* V6WO12 (R-3), neutral O vacancy defect (Va_O) (4-fold site), 38-atom cell: PBEsol density of states within about 0.4 eV of the Fermi energy 0.604 states/eV per atom, spin polarization ratio near the Fermi energy 78.53 %, total magnetization of the cell 24 μ_B, highest spin moment of any atom 1.571 μ_B
* Ta2Zn3Al3 (Pmmm), neutral Zn-on-Al antisite (site 2 of 3), 32-atom cell: HISS density of states within about 0.4 eV of the Fermi energy 0.205 states/eV per atom
* Au8Sn (I4/mmm), Sn-site Al (AlSn), 1 in 8: WC density of states within about 0.4 eV of the Fermi energy 0.303 states/eV per atom
* Ni3Sn-type Ti3In, Ti-site Mn (MnTi), 1 in 18: LDA density of states within about 0.4 eV of the Fermi energy 1.386 states/eV per atom, spin polarization ratio near the Fermi energy 1.48 %, total magnetization of the cell 1.968 μ_B, highest spin moment of any atom 2.676 μ_B
* Hf3Zr3GaBi2 (P-62m), neutral Hf-on-Zr antisite defect (HfZr), 27-atom cell: r2SCAN density of states within about 0.4 eV of the Fermi energy 0.385 states/eV per atom
* Ca2RhIn3 (P6_3/mmc): HSE06 density of states within about 0.4 eV of the Fermi energy 0.415 states/eV per atom
* AgCu2I4 (P-42m): GFN1-xTB (tight binding) density of states within about 0.4 eV of the Fermi energy 1.495 states/eV per atom
* corundum-type vanadium(III) oxide, vanadium-site Li (Li_V), 1 in 16: GAM density of states within about 0.4 eV of the Fermi energy 0.644 states/eV per atom, spin polarization ratio near the Fermi energy 99.19 %, total magnetization of the cell 28 μ_B, highest spin moment of any atom 1.959 μ_B
* La2Rh4GaAs3 (C222): PBEsol density of states within about 0.4 eV of the Fermi energy 0.642 states/eV per atom
* In4NPAs2 (P-42m), neutral As vacancy, 32-atom cell: PBEsol density of states within about 0.4 eV of the Fermi energy 0.240 states/eV per atom
* NiSn4Sb5 (Fmmm): r2SCAN+rVV10 density of states within about 0.4 eV of the Fermi energy 0.529 states/eV per atom
* WC-type molybdenum mononitride, N-site Br (BrN), 3.7% Br: HSE06 density of states within about 0.4 eV of the Fermi energy 0.448 states/eV per atom
* Cu7GaAl4 (P-1), neutral Ga-on-Al antisite defect (GaAl) (next to 4 Al and 8 Cu), 24-atom cell: OFR2 density of states within about 0.4 eV of the Fermi energy 0.229 states/eV per atom
* Hf4Pd (I4/mmm), Hf-site Zr (ZrHf) (13-fold site), 1 in 20: PBEsol density of states within about 0.4 eV of the Fermi energy 1.011 states/eV per atom
* HfPd9Sn2 (P4/mmm), Sn-site Al (AlSn), 1 in 4: HSE06 density of states within about 0.4 eV of the Fermi energy 0.164 states/eV per atom
* Pt2Cu2Al (R-3m): PBEsol density of states within about 0.4 eV of the Fermi energy 0.597 states/eV per atom
* MnNiN2 (I-42d): TM density of states within about 0.4 eV of the Fermi energy 0.708 states/eV per atom
* Au8AgZn5 (I-4): PBEsol density of states within about 0.4 eV of the Fermi energy 0.281 states/eV per atom
* Ti4MoRu3 (P4/mmm): r2SCAN density of states within about 0.4 eV of the Fermi energy 0.544 states/eV per atom
* Pd3In (Pm-3m): LDA density of states within about 0.4 eV of the Fermi energy 0.760 states/eV per atom
* Ba2AgCu (R3m): HSE06 density of states within about 0.4 eV of the Fermi energy 0.636 states/eV per atom
* Sc4CoNi3 (P4/mmm): r2SCAN density of states within about 0.4 eV of the Fermi energy 0.581 states/eV per atom, spin polarization ratio near the Fermi energy 2.92 %, highest spin moment of any atom 1.311 μ_B
* Mg2RhIn3 (Pmma), neutral interstitial N (N_i), 24-atom cell: r2SCAN+D3(BJ)-ATM density of states within about 0.4 eV of the Fermi energy 0.299 states/eV per atom
* TaPt2SeS4Te (Cm): HSE06+D3(BJ) density of states within about 0.4 eV of the Fermi energy 0.139 states/eV per atom